{"compound": "Zr4N3", "space_group": "I4/mmm", "system": "neutral N self-interstitial (N_{i}), 35-atom cell, N-rich", "method": "MACE-MPA-0 (machine-learned potential)", "formation energy [eV]": -3.06}
{"compound": "Zr2PbBaO6", "space_group": "Imm2", "method": "DFT (PBEsol)", "formation energy [eV/atom]": -3.00}
{"compound": "Ga5InSc6", "space_group": "Immm", "system": "neutral Sc on the Ga site (Sc_{Ga}) (site 1 of 3), 24-atom cell", "method": "N12", "average DOS within approximately ±0.4 eV of the Fermi level [states/eV per atom]": 0.802}
{"compound": "SnSi4C2Ge3", "space_group": "Cm", "system": "Al substituting for Si (next to 2 C), 1 in 12", "method": "DFT (PBEsol)", "substitution energy E_sub [eV]": -0.76}
{"compound": "Ba2Ir3O8", "space_group": "C2/m", "method": "DFT (PBEsol)", "lowest optical phonon frequency at Γ (imaginary shown as negative) [cm^-1]": 91.55}
{"compound": "AgAlO2 (silver aluminate)", "space_group": "Pna21", "system": "(100) surface plane, 13.4 Å film", "method": "DFT (PBEsol)", "ionization potential (IP) [eV]": 5.43}
{"compound": "GaIn4P4Sb", "space_group": "Imm2", "system": "(010) surface plane, 8.4 Å film", "method": "DFT (LDA)", "ionization potential (IP) [eV]": 4.79}
{"compound": "WYO4", "space_group": "Cmmm", "method": "hybrid DFT (HSE06)", "remark": "doubtful: it includes the strain energy of another functional's geometry", "formation energy [eV/atom]": -2.61}
{"compound": "Os2Yb", "space_group": "P63/mmc", "system": "Y substitutional on Yb (Y_{Yb}), 1 in 12", "method": "rMS-RPBEl", "remark": "doubtful: it includes the strain energy of another functional's geometry", "substitution energy E_sub [eV]": -0.86}
{"compound": "laurionite-type HPbOI", "system": "Sb substitutional on Pb (Sb_{Pb}), 25% Sb", "method": "SCAN", "total spin magnetic moment of the cell [Bohr magnetons]": 1, "maximum atom-resolved spin moment [Bohr magnetons]": 0.358}
{"compound": "SnCuAg2Se4", "space_group": "I-42m", "method": "DFT (PBEsol)", "calculated band-gap energy [eV]": 0.00}
{"compound": "TlSe-type In0.5Ga0.5Te", "space_group": "I4/mcm", "system": "Cd substitutional on In (Cd_{In}), 1 in 8", "method": "SOGGA11", "remark": "doubtful: it relaxed to a cell whose proportions differ from the given one's by over 8%", "substitution energy E_sub [eV]": 0.20}
{"compound": "Ir3Cr", "space_group": "Pm-3m", "system": "Ni substitutional on Ir (Ni_{Ir}), 16.7% Ni", "method": "DFT (LDA)", "average DOS within approximately ±0.4 eV of the Fermi level [states/eV per atom]": 1.042, "spin polarisation near the Fermi level [%]": 33.77, "total spin magnetic moment of the cell [Bohr magnetons]": 2.279, "maximum atom-resolved spin moment [Bohr magnetons]": 1.411}
{"compound": "AuMgCa4", "space_group": "F-43m", "system": "Al substitutional on Mg (Al_{Mg}), 1 in 4", "method": "GAM", "remark": "doubtful: it includes the strain energy of another functional's geometry", "substitution energy E_sub [eV]": 0.88}
{"compound": "ZnPtSr", "space_group": "P4/nmm", "system": "neutral Pt vacancy (V_{Pt}), 24-atom cell", "method": "DFT (r2SCAN)", "average nearest-neighbor outward relaxation at the defect site [Å]": 0.062, "largest host-atom relaxation distance [Å]": 0.139}
{"compound": "Al2PAs", "space_group": "Pmn21", "system": "(100) surface, 9.8 Å film", "method": "MS1", "remark": "doubtful: it includes the strain energy of another functional's geometry", "γ_surf [J/m2]": 0.84}
{"compound": "NpI3 (neptunium triiodide)", "space_group": "P63/m", "system": "(0001) surface plane, 9.1 Å film", "method": "PET-OMat-S (machine-learned potential)", "remark": "not the ground state", "γ_surf [J/m2]": 0.06}
{"compound": "NiSrK2N6O12", "space_group": "Fm-3", "method": "DD-RSH-CAM", "calculated max. energy gap near E_F [eV]": 6.427, "calculated energy gap between occupied and unoccupied states [eV]": 6.427, "maximum atom-resolved spin moment [Bohr magnetons]": 1.760}
{"compound": "MnZrSr2O6", "space_group": "Fm-3m", "method": "r2SCAN-L", "remark": "not the ground state", "maximum atom-resolved spin moment [Bohr magnetons]": 2.650}
{"compound": "In8PCAs6", "space_group": "P1", "system": "close pair", "method": "PET-MAD-S 1.6 (machine-learned potential)", "defect–defect interaction energy (negative if attractive) [eV]": 0.221}
{"compound": "Al3Ag", "space_group": "P4/nmm", "system": "(110) surface plane, 10.2 Å film", "method": "DFT (LDA)", "remark": "doubtful: it includes the strain energy of another functional's geometry", "γ_surf [J/m2]": 1.16}
{"compound": "NbRbCl6", "space_group": "R-3m", "system": "(11-20) surface plane, 9.6 Å film", "method": "r2SCAN+rVV10", "electron affinity [eV]": 5.23}
{"compound": "NbSeI", "space_group": "F-43m", "system": "(001) surface, 10.7 Å film", "method": "PBEsol+DMFT", "maximum long-time d-shell magnetic moment in the paramagnetic phase [Bohr magnetons]": 0.082, "largest instantaneous d-shell moment m_inst [Bohr magnetons]": 1.650}
{"compound": "HfZr3Bi4", "space_group": "Pmmn", "system": "Sc substituting for Hf, 1 in 4", "method": "optB88-vdW", "average DOS within approximately ±0.4 eV of the Fermi level [states/eV per atom]": 0.595}